1. KTl₃I₄ (Cmmm, #65): DFT-PBEsol calculated energy band gap 2.0 eV
2. TbAuCu₄ (F-43m, #216), same cell size and shape as UAuCu₄: DFT-HSE06 calculated energy band gap 0.0 eV
3. NaZr₂Cl₆ (P-31m, #162): DFT (LDA) calculated energy band gap 0.0 eV
4. PdNi₆Ag₂In₃ (P3m1, #156): DFT-r2SCAN calculated energy band gap 0.0 eV
5. Pt7Al (Fm-3m), +3% uniaxial strain along [111]: DFT-HSE06 calculated energy band gap 0.0 eV
6. Mn₂AgAl₃ (P4/mmm, #123), uniaxial [001] strain of -3%: PBEsol+DMFT calculated energy band gap 0.0 eV
7. SrAl₆Zn₄ (P-6m2, #187): HISS calculated energy band gap 0.0 eV
8. LaC₂ (C2/c, #15): DFT-HSE06 calculated energy band gap 0.0 eV [measured: LaC2 (phase not stated): band gap 0 eV (a metal, no gap)]
9. Hg2Zn4S3Se3 (P3m1): r2SCANh calculated energy band gap 1.5 eV
10. Li2Ba7Sn2P12O40 (P-1): evGW0@r2SCAN calculated energy band gap 6.9 eV
11. CuAg₃Zn₂Si₂S₈ (P1, #1), +2% strain along [010], no Poisson relaxation: WC calculated energy band gap 1.3 eV
12. Sr₂Co₂In (Immm, #71), FM state: DFT-HSE06 calculated energy band gap 0.0 eV
13. wolframite InTaO₄, (001) in-plane biaxial strain of +1%, no out-of-plane cell relaxation: DFT-HSE06 calculated energy band gap 5.2 eV
14. Nb₂SnTe₆ (C2/m, #12): r2SCAN-L calculated energy band gap 0.0 eV
15. BaNiO₃ (P6₃mc, #186), ε_biax = +1% in the (10-10) plane: DFT-HSE06 calculated energy band gap 3.1 eV
16. TiNiAl₆ (C2, #5), uniaxial [100] strain of -1.6%: DFT-HSE06 calculated energy band gap 0.0 eV